Relaxed structures from a DFT study of a Si vacancy near the interface of SiO2 on the polar faces of 4H-SiC (model 3)

They can include metastable forms and reference structures, such as a clean host or a free molecule. Learned potentials proposed many of the starting structures, and made any amorphous part.

A periodic cell (C182H16O124Si237, charge -1, net moment 1 μB), relaxed in HSE06:
559
Lattice="10.6704 11.089 0 -11.524 11.089 0 -0.2774 0.1456 26.3739" pbc="T T T"
C 4.125 4.507 0.606
C 3.271 7.5 0.595
C 3.674 15.574 0.628
C 2.848 18.558 0.596
C 0.038 0.054 0.748
C 1.956 2.184 0.747
C -0.97 3.017 0.732
C 1.153 5.224 0.748
C -5.592 9.632 0.692
C 5.507 9.662 0.683
C -3.5 11.871 0.688
C 7.609 11.888 0.663
C -6.497 12.613 0.706
C 4.592 12.614 0.719
C -1.399 14.097 0.744
C 6.685 14.845 0.707
C -4.387 14.854 0.678
C -1.806 5.968 0.789
C -4.795 6.701 0.783
C 6.314 6.717 0.763
C 0.33 8.172 0.802
C -2.584 8.969 0.817
C 8.514 8.976 0.82
C -8.686 10.408 0.832
C 2.401 10.414 0.839
C -0.398 11.141 0.761
C 1.523 13.27 0.767
C 0.721 16.305 0.76
C -2.229 17.054 0.803
C -0.092 19.257 0.798
Si -7.811 13.845 1.236
Si -1.325 1.268 1.278
Si 0.726 3.5 1.341
Si -2.259 4.242 1.324
Si 2.864 5.749 1.268
Si -6.091 7.931 1.322
Si 5.012 7.951 1.301
Si -6.912 10.88 1.288
Si 4.177 10.887 1.295
Si -1.76 12.349 1.29
Si -4.791 13.116 1.319
Si 6.301 13.11 1.326
Si 3.277 13.834 1.263
Si -2.677 15.33 1.333
Si -5.673 16.075 1.307
Si 5.403 16.066 1.327
Si 2.429 16.823 1.286
Si -0.11 6.455 1.374
Si -3.075 7.199 1.359
Si 2.023 8.663 1.387
Si -0.873 9.442 1.42
Si -3.923 10.172 1.375
Si 7.179 10.188 1.36
Si 0.293 14.583 1.356
Si -0.534 17.543 1.38
Si -3.494 18.293 1.358
Si 1.604 19.743 1.377
Si -1.293 20.533 1.411
Si -9.897 11.633 1.622
Si 1.19 11.632 1.635
C 0.746 3.497 3.229
C -2.247 4.235 3.214
C 2.882 5.731 3.176
C -3.083 7.212 3.239
C -6.092 7.937 3.213
C 5.007 7.941 3.194
C -3.931 10.155 3.246
C 7.166 10.16 3.23
C -6.93 10.884 3.202
C 4.161 10.884 3.203
C -1.799 12.36 3.21
C 9.303 12.362 3.196
C -4.799 13.108 3.205
C 6.296 13.103 3.205
C -7.803 13.85 3.162
C 3.289 13.846 3.18
C 0.316 14.584 3.243
C -2.671 15.322 3.222
C -5.666 16.067 3.194
C 5.422 16.065 3.208
C 2.453 16.817 3.191
C -3.508 18.3 3.235
C -0.102 6.457 3.253
C 2.034 8.664 3.267
C -0.924 9.422 3.292
C -0.525 17.546 3.259
C 1.614 19.753 3.264
C -1.343 20.512 3.284
C -9.908 11.63 3.411
C 1.182 11.628 3.422
Si 2.458 4.001 3.827
Si -3.527 5.472 3.841
Si 4.581 6.214 3.83
Si 6.722 8.428 3.843
Si 5.871 11.378 3.845
Si -3.087 13.595 3.845
Si 8.01 13.594 3.833
Si -6.091 14.343 3.824
Si 5.004 14.34 3.827
Si 2.027 15.089 3.841
Si -3.95 16.56 3.841
Si 4.151 17.302 3.846
Si 0.312 1.791 3.904
Si -0.535 4.734 3.86
Si 1.606 6.941 3.874
Si -1.374 7.692 3.888
Si -4.376 8.426 3.86
Si -7.356 9.167 3.871
Si 3.738 9.164 3.864
Si -2.22 10.647 3.884
Si 8.879 10.646 3.864
Si -5.224 11.382 3.853
Si -8.179 12.137 3.889
Si 2.912 12.133 3.895
Si -0.12 12.879 3.917
Si -0.962 15.823 3.869
Si 1.182 18.033 3.881
Si -1.798 18.783 3.882
Si 0.343 20.974 3.949
Si 0.763 9.882 3.955
C 2.463 3.997 5.724
C -0.526 4.736 5.748
C -3.523 5.473 5.73
C 4.584 6.209 5.722
C 6.72 8.418 5.729
C 8.867 10.634 5.746
C -5.223 11.377 5.744
C 5.872 11.373 5.731
C -3.087 13.596 5.738
C 8.008 13.595 5.723
C -6.085 14.339 5.721
C 5.013 14.341 5.718
C 2.034 15.09 5.738
C -3.947 16.557 5.731
C 4.158 17.305 5.737
C 0.321 1.784 5.778
C 1.607 6.945 5.762
C -1.378 7.69 5.775
C -4.375 8.422 5.751
C -7.357 9.171 5.763
C 3.735 9.165 5.753
C 0.757 9.898 5.822
C -2.228 10.641 5.773
C -8.194 12.132 5.773
C 2.9 12.131 5.775
C -0.108 12.874 5.791
C -0.952 15.826 5.758
C 1.186 18.041 5.771
C -1.803 18.779 5.767
C 0.337 20.991 5.822
Si -2.236 4.24 6.344
Si 6.295 13.102 6.336
Si -5.66 16.067 6.349
Si 5.438 16.07 6.35
Si 0.761 3.512 6.378
Si 2.884 5.715 6.378
Si -0.096 6.458 6.396
Si -3.086 7.193 6.378
Si -6.082 7.934 6.383
Si 5.014 7.927 6.363
Si 2.035 8.662 6.413
Si -0.953 9.407 6.426
Si -3.94 10.142 6.381
Si 7.155 10.135 6.356
Si -6.926 10.891 6.392
Si 4.169 10.884 6.378
Si -9.911 11.646 6.413
Si 1.183 11.638 6.41
Si -1.811 12.368 6.39
Si 9.284 12.358 6.359
Si -4.801 13.106 6.354
Si -7.788 13.86 6.379
Si 3.313 13.861 6.371
Si 0.331 14.601 6.391
Si -2.66 15.327 6.36
Si 2.461 16.81 6.385
Si -0.52 17.551 6.393
Si -3.516 18.282 6.363
Si 1.617 19.76 6.421
Si -1.379 20.498 6.408
C -2.23 4.241 8.214
C 5.012 7.921 8.239
C 7.155 10.12 8.234
C 9.283 12.339 8.217
C -4.801 13.101 8.23
C 6.29 13.095 8.209
C 3.308 13.862 8.246
C -2.647 15.33 8.236
C -5.659 16.066 8.227
C 5.439 16.072 8.23
C -3.505 18.281 8.24
C 0.758 3.513 8.255
C 2.877 5.718 8.261
C -0.09 6.466 8.281
C -3.074 7.191 8.26
C -6.081 7.931 8.27
C -9.056 8.68 8.309
C 2.027 8.667 8.293
C -0.947 9.409 8.314
C -3.937 10.131 8.265
C -6.935 10.888 8.27
C 4.16 10.88 8.251
C 1.18 11.64 8.297
C -9.918 11.653 8.309
C -1.803 12.362 8.261
C -7.8 13.859 8.261
C 0.34 14.6 8.274
C 2.463 16.815 8.273
C -0.51 17.56 8.278
C -1.375 20.498 8.293
Si -0.959 2.974 8.809
Si 7.574 11.849 8.827
Si -4.365 14.836 8.833
Si 6.728 14.828 8.81
Si 4.152 4.491 8.893
Si 1.175 5.232 8.928
Si -1.786 5.962 8.893
Si -4.779 6.707 8.876
Si 6.31 6.704 8.859
Si 3.307 7.436 8.913
Si -2.647 8.905 8.934
Si 5.442 9.641 8.867
Si -5.65 9.657 8.898
Si -8.642 10.412 8.935
Si 2.455 10.391 8.912
Si -0.53 11.138 8.937
Si 10.564 11.136 8.918
Si -3.511 11.864 8.866
Si -6.521 12.624 8.876
Si 4.572 12.614 8.852
Si 1.619 13.368 8.918
Si -1.371 14.086 8.875
Si 3.735 15.578 8.891
Si 0.762 16.325 8.916
Si -2.218 17.061 8.878
Si 2.886 18.531 8.936
Si -0.091 19.281 8.948
Si -3.078 19.992 8.908
Si 2.022 2.302 8.95
Si 0.331 8.177 8.971
C -0.983 2.924 10.636
C 5.436 9.632 10.742
C -3.51 11.848 10.733
C 7.551 11.819 10.685
C -6.533 12.627 10.746
C 4.555 12.611 10.724
C -1.361 14.075 10.749
C -4.35 14.837 10.691
C 6.725 14.816 10.665
C -5.197 17.797 10.728
C 4.15 4.501 10.766
C 1.165 5.231 10.822
C -1.762 5.936 10.788
C -4.759 6.709 10.75
C -7.789 7.446 10.846
C 3.299 7.435 10.787
C -2.629 8.887 10.845
C -5.652 9.654 10.783
C -8.654 10.434 10.834
C 2.45 10.397 10.798
C -0.532 11.146 10.842
C 1.63 13.377 10.82
C 3.737 15.583 10.785
C 0.768 16.33 10.811
C -2.19 17.066 10.758
C -3.062 19.978 10.816
C -0.969 22.224 10.82
C 1.996 2.34 10.89
C 0.336 8.18 10.9
C -0.077 19.295 10.864
Si -2.214 4.166 11.237
Si 6.283 13.079 11.236
Si -5.193 4.974 11.3
Si -4.797 13.105 11.275
Si -2.631 15.329 11.302
Si -5.647 16.07 11.296
Si 0.592 3.556 11.428
Si -3.039 7.13 11.447
Si -6.054 7.918 11.398
Si 5.014 7.901 11.373
Si -3.931 10.128 11.394
Si 7.142 10.105 11.361
Si -6.928 10.908 11.409
Si 4.169 10.877 11.365
Si 1.19 11.646 11.432
Si 9.207 12.33 11.364
Si -1.845 12.376 11.426
Si 0.327 14.604 11.405
Si -3.494 18.235 11.425
Si 2.87 5.709 11.503
Si -0.065 6.436 11.55
Si -9.044 8.718 11.509
Si 2.064 8.683 11.495
Si -0.932 9.427 11.531
Si -9.946 11.691 11.457
Si -7.766 13.902 11.479
Si 3.348 13.868 11.458
Si 2.464 16.798 11.479
Si -0.496 17.564 11.459
Si -1.371 20.514 11.502
C -1.928 3.966 13.031
C 6.265 13.036 13.033
C -5.098 4.967 13.113
C -4.758 13.072 13.081
C -2.583 15.345 13.12
C -5.633 16.083 13.104
C -0.295 3.62 13.17
C 5.044 7.869 13.237
C 7.116 10.052 13.23
C 4.195 10.879 13.24
C 2.895 5.791 13.321
C -6.027 7.875 13.269
C -3.934 10.094 13.269
C -6.917 10.898 13.298
C 1.204 11.698 13.311
C -9.99 11.802 13.342
C 9.085 12.235 13.271
C -1.882 12.392 13.349
C 0.314 14.616 13.283
C -3.471 18.186 13.348
C -2.975 7.057 13.373
C 2.113 8.771 13.429
C -7.532 13.784 13.352
C 3.404 13.885 13.432
C 2.494 16.779 13.433
C -0.45 17.576 13.376
C 0.051 6.504 13.497
C -9.011 8.77 13.454
C -0.911 9.467 13.483
C -1.361 20.529 13.46
Si 5.894 11.383 13.727
Si -0.002 1.834 13.82
Si -3.31 5.155 13.848
Si -6.373 6.119 13.848
Si 4.591 6.109 13.814
Si -4.296 8.312 13.839
Si 6.731 8.311 13.82
Si -5.19 11.423 13.774
Si -0.158 12.894 13.83
Si 7.851 13.605 13.777
Si -3.204 13.746 13.846
Si 3.881 9.159 13.927
Si 2.962 12.123 13.891
Si -8.191 12.183 13.928
Si -5.824 14.403 13.862
Si 5.28 14.373 13.854
Si -0.977 15.852 13.874
Si -3.964 16.354 13.858
Si 1.766 7.028 14.019
Si -7.214 9.17 13.975
Si 8.739 10.569 13.961
Si -2.293 10.663 13.996
Si 1.999 15.014 14.025
Si 1.257 18.109 14.039
Si -1.784 18.758 13.998
Si -1.305 7.681 14.062
Si 0.842 10.013 14.062
Si -10.321 10.072 14.075
Si 0.05 4.853 14.448
C -3.829 3.635 15.028
C -4.322 14.821 15.084
O 6.023 11.613 15.339
O -0.249 1.87 15.433
O 4.825 5.937 15.438
O 6.701 8.209 15.449
O -5.063 11.648 15.39
O -0.3 12.97 15.443
O 1.123 4.058 15.521
O -6.202 5.916 15.463
H -1.393 7.761 15.535
O -4.337 8.233 15.463
O 3.033 11.958 15.515
O -1.265 15.929 15.507
H -1.804 18.732 15.48
O -1.141 5.155 15.615
O -6.823 9.135 15.604
O 4.239 9.145 15.56
O 8.438 10.608 15.6
O -2.617 10.706 15.631
O -8.149 12.038 15.554
O 1.753 7.185 15.692
O 1.053 10.272 15.71
O -10.176 10.399 15.716
O 1.659 14.739 15.659
O 1.363 18.307 15.681
H -3.773 3.636 16.111
H -4.332 14.818 16.168
Si -3.968 11.112 16.446
Si 7.094 11.053 16.407
Si 0.548 2.819 16.46
Si -5.491 8.731 16.477
Si 5.538 8.704 16.459
Si 0.628 13.749 16.502
Si 2.022 11.279 16.573
Si -9.275 11.49 16.568
Si 4.65 6.022 17.021
Si -6.346 6.042 17.053
Si -0.967 15.98 17.089
Si -0.794 5.061 17.207
Si 1.817 6.726 17.237
O 6.289 9.911 17.246
O -9.974 12.856 17.16
Si 1.462 17.873 17.237
O -4.754 9.94 17.267
O 1.325 12.555 17.32
O 7.45 12.258 17.403
O -0.475 3.495 17.532
O 3.125 5.827 17.478
O -5.819 7.516 17.491
O 5.159 7.506 17.474
O -3.62 12.292 17.475
O -0.377 14.53 17.501
O 0.2 16.97 17.512
O 2.791 17.012 17.496
O 0.53 5.862 17.605
O 2.8 10.576 17.791
O -8.606 10.783 17.844
O -6.067 15.928 17.753
O 5.116 15.925 17.757
O -2.171 16.576 18
O -1.891 5.763 18.165
O 1.831 7.853 18.412
O 1.396 18.972 18.431
Si 7.203 12.727 18.901
Si -3.955 12.777 18.954
O -4.543 14.277 18.991
O 6.706 14.266 18.976
Si -5.856 15.201 19.17
Si 5.408 15.215 19.172
Si -8.638 10.629 19.445
Si 2.683 10.59 19.401
Si -1.902 17.353 19.421
O -1.033 18.737 19.408
O -0.563 7.836 19.484
Si -1.504 6.514 19.567
O -7.118 14.289 19.623
Si 0.976 8.302 19.718
O -5.031 11.802 19.686
O 6.094 11.81 19.66
O 8.61 12.539 19.68
O 4.153 14.326 19.671
Si 0.455 19.318 19.721
O 1.263 9.901 19.824
O -2.571 12.739 19.796
O -7.347 9.724 19.872
O 3.921 9.664 19.906
O -10.01 9.842 19.866
O 2.746 12.085 20.037
O -3.358 17.743 19.978
O -8.586 12.097 20.144
O -4.953 5.289 20.243
O -2.911 7.005 20.166
O -5.59 16.332 20.291
O -1.117 16.268 20.347
O -0.747 5.408 20.49
O -5.343 7.921 20.48
O 5.924 7.888 20.553
Si -4.357 6.682 20.79
Si -7.75 13.335 20.779
Si 3.502 13.321 20.768
Si -4.753 17.622 20.77
Si -6.418 9.016 20.997
Si 4.843 8.987 21.046
O 1.42 7.7 21.168
O 0.878 18.711 21.178
Si -5.301 11.746 21.291
Si 5.91 11.745 21.278
Si 8.733 12.689 21.275
Si -2.521 12.824 21.401
O -1.37 3.054 21.576
O -5.596 10.217 21.727
O 5.666 10.212 21.739
O -6.552 12.693 21.663
O 4.663 12.676 21.698
O 2.546 14.176 21.744
Si -0.762 4.51 21.827
O -8.665 14.228 21.761
O -2.142 14.318 21.842
Si -1.167 15.601 21.812
O 7.252 12.405 21.905
O -7.377 8.217 22.01
O 9.703 11.602 21.956
O -1.446 11.8 22.025
O -3.975 12.372 21.982
O 2.86 5.783 22.106
O 3.857 8.226 22.065
O 2.36 16.815 22.09
Si 2.519 7.358 22.301
O -4.402 17.376 22.337
Si 2.005 18.386 22.296
O -4.12 6.46 22.379
O 0.277 15.218 22.392
O 0.685 4.375 22.51
Si 2.295 4.367 22.641
Si 1.872 15.359 22.606
O -1.837 16.691 22.786
O -1.76 5.205 22.861
O -2.364 9.69 23.284
O -2.694 20.617 23.279
Si -3.002 6.003 23.441
Si 9.513 10.988 23.429
Si -3.268 17.02 23.419
Si -1.618 11.113 23.468
O 2.043 7.657 23.858
O 1.605 18.663 23.878
O -11.222 11.05 24.117
O -0.146 11.079 24.127
O 2.724 4.255 24.214
O -2.35 7.29 24.155
O 2.232 15.285 24.199
Si -2.991 8.726 24.419
O 8.559 11.826 24.414
O -3.678 15.86 24.44
O -2.993 18.291 24.354
Si -3.466 19.801 24.441
O 6.451 8.736 24.507
O -2.519 11.972 24.49
O -3.651 5.151 24.621
O -4.59 8.565 24.578
O -6.217 15.315 24.607
O -7.088 9.038 24.693
O 3.956 9.168 24.709
O -5.106 11.032 24.677
O 5.895 11.219 24.7
O -4.529 13.46 24.699
O 6.897 13.624 24.669
O 4.753 15.017 24.677
O 4.088 6.46 24.78
O 3.663 17.427 24.773
Si 3.933 4.877 25.119
Si -7.904 7.678 25.062
Si 3.175 7.781 25.065
Si 3.452 15.851 25.13
Si -5.679 9.616 25.22
Si 5.373 9.755 25.203
Si -3.961 12.064 25.215
Si 7.173 12.127 25.182
Si -4.766 14.95 25.197
Si 6.266 14.973 25.243
Si -10.699 11.487 25.571
Si 0.386 11.494 25.584
O 1.366 1.969 25.721
O 0.936 13.059 25.741
O -2.501 9.371 25.809
O 8.579 9.37 25.81
O -9.35 10.556 25.798
O 1.728 10.555 25.806
H -1.214 3.186 26.009
H 0.821 5.362 26.025
H 6.058 6.867 26.043
H -6.762 12.739 25.983
H 4.314 12.746 25.996
H -1.639 14.266 26.021
H 0.393 16.442 26.037
H -2.053 6.136 26.073
H -5.052 6.838 26.065
H 0.053 8.334 26.08
H -2.474 17.215 26.088
H -0.369 19.411 26.076
